Computed values

| Crystal | Symmetry | Method | Result |
|---|---|---|---|
| Ac4In3 | I-43d | DFT-PBE | density 7.82 g/cm³; energy above competing phases 61 meV/atom; cohesive energy 3.42 eV/atom; states at Fermi level 1.11 per eV per atom |
| Ge1 Se2 Sr1 | Cc | r2SCAN+rVV10 | formation energy -1.3 eV per atom |
| As1 Re1 Sn1 | C2/m | r2SCAN+rVV10 | density 11.67 g/cm³; energy above competing phases 110 meV/atom; cohesive energy 4.83 eV/atom; states at Fermi level 0.05 per eV per atom |
| Cs2 Ge3 Ru3 | P-6m2 | the learned potential PET-MAD, at its own relaxed structure and not DFT's | volume in a learned potential, at its own relaxed structure 27.02 Å³ per atom; formation energy in a learned potential, at its own relaxed structures -0.156 eV per atom; energy above rivals in a learned potential, at its own relaxed structures 76 meV per atom |
| Ag1 Li8 Sr1 | R-3m | DFT-r2SCAN | density 1.81 g/cm³; energy above competing phases 48 meV/atom; cohesive energy 1.74 eV/atom; states at Fermi level 0.50 per eV per atom |
| Cd4 Ir1 | Im-3m | DFT-r2SCAN | magnetic moment 0.0 μB per atom |
| Au1 Li3 Te2 | R-3c | r2SCAN+rVV10 | static dielectric constant 12 |
| Al1 Cl6 Li3 | R3 | DFT-HSE06 | formation energy -1.8 eV per atom |
| Cu1 P1 Se3 | R-3 | DFT-PBEsol | magnetic moment 0.0 μB per atom |
| P5 Sc1 | P2₁/m | derived from G0W0@r2SCAN | theoretical band gap by G0W0 0.71 eV |
| O4 Sb1 Th1 Y2 | P4/mmm | r2SCAN+rVV10, from the optical spectrum | plasma energy of the free electrons 3.93 eV |
| Ba2 Ga1 La1 O5 | Pbcm | DFT-r2SCAN | magnetic moment 0.0 μB per atom |
| Cs2 Ge2 Se5 | C2/c | r2SCAN+rVV10 | formation energy -0.8 eV per atom |
| SrPtAs | P-6m2 | DFT-r2SCAN | magnetic moment 0.0 μB per atom |
| InGaS3 | P-3m1 | r2SCAN+rVV10 | electron effective mass 0.24 electron masses |
| Th2Tc3Al | P63/mmc | DFT-r2SCAN | theoretical band gap 0.0 eV |